First-principles data

* zinc-blende ZnSe (F-43m), Zr substituting for Zn, 1 in 16: DFT (r2SCAN) net spin moment of the cell 1.926 μB, largest spin moment on one atom 1.084 μB
* KAg3CdC6N6 (P312, No. 149), neutral vacancy on the C sublattice, 34-atom cell: DFT (r2SCAN) (remark: doubtful: it relaxed to a cell whose proportions differ from the given one's by over 8%) net spin moment of the cell 2 μB, largest spin moment on one atom 1.562 μB
* BaAlBO3F2 (P-62c), Hg substituting for Al, 1 in 6: DFT-LDA net spin moment of the cell 1 μB, largest spin moment on one atom 0.139 μB
* potassium tetrafluoroargentate(III) (KAgF4) (I4/mcm, No. 140), Hg on the Ag site, 1 in 4: r²SCAN+D4 net spin moment of the cell 1 μB, largest spin moment on one atom 0.353 μB
* CsKO2 (C2/c), Ba substituting for K, 1 in 8: DFT (r2SCAN) (remark: doubtful) net spin moment of the cell 0.081 μB, largest spin moment on one atom 0.002 μB
* AgSeF5 (Cc, No. 9), neutral Se-on-Ag antisite defect, 28-atom cell: PBEsol+D3(BJ) net spin moment of the cell 3 μB, largest spin moment on one atom 1.646 μB
* sodium triniobate (NaNb3O8) (Ibam, No. 72), Ti on the Nb site (8-fold site), 1 in 6: LAK net spin moment of the cell 0.989 μB, largest spin moment on one atom 0.100 μB
* Mg3Al2Se6 (R3), neutral Al-on-Mg antisite, 33-atom cell: WC (remark: doubtful: the moment doesn't fit the electron count, so bands are partly filled on this k-mesh) net spin moment of the cell 0.778 μB, largest spin moment on one atom 0.111 μB